DFT results

crystal	space group	functional	formation energy [eV per atom]
Nb1 S1 Se1	P-3m1	r²SCAN+rVV10	-1.12